r2SCAN+rVV10 with HSE06 band edges predicts that F-43m ZnTe(110) on Fm-3m CaO(100) has a hole barrier from ZnTe into CaO of 1.74 eV and an electron barrier from CaO into ZnTe of -1.54 eV.
r2SCAN+rVV10 with HSE06 band edges predicts that cubic antiperovskite Ca3PN (110) grown on cubic ZnS (110) has a hole barrier from Ca3PN into ZnS of 2.02 eV and an electron barrier from ZnS into Ca3PN of 0.23 eV.
r2SCAN+rVV10 with HSE06 band edges gives matlockite-type BaHCl (001) grown on orthorhombic inverse perovskite Sr3SiO (010) a hole barrier from BaHCl into Sr3SiO of -4.40 eV and an electron barrier from Sr3SiO into BaHCl of -0.65 eV.
r2SCAN+rVV10 with HSE06 band edges predicts that monoclinic AlNbO4 (001) grown on cubic SrO (100) has a hole barrier from AlNbO4 into SrO of -1.42 eV and an electron barrier from SrO into AlNbO4 of -1.08 eV.
r2SCAN+rVV10 predicts that I-42d MgGeP2(001) on I-42d MgGeAs2(001), fit 4 (remark: not checked against measurements) has a hole barrier from MgGeP2 into MgGeAs2 of -0.48 eV and an electron barrier from MgGeAs2 into MgGeP2 of -0.01 eV.
HSE predicts that cubic CdS (110) grown on tetragonal AlInP2 (100) [zincblende (110)], coincidence cell 3 (remark: this method missed its lab check) has a hole barrier from CdS into AlInP2 of -0.97 eV and an electron barrier from AlInP2 into CdS of -1.04 eV.
r2SCAN+rVV10 with HSE06 band edges gives tetragonal ZnSnAs2 (100) grown on tetragonal AlGaAs2 (001) [zincblende (100)], coincidence cell 4 (remark: not checked against measurements) a hole barrier from ZnSnAs2 into AlGaAs2 of 0.38 eV and an electron barrier from AlGaAs2 into ZnSnAs2 of -0.73 eV.
r2SCAN+rVV10 with HSE06 band edges predicts that P-3m1 ZrS2(0001) on Pnma SrCaGe(001) has a hole barrier from ZrS2 into SrCaGe of -1.12 eV and an electron barrier from SrCaGe into ZrS2 of -0.30 eV.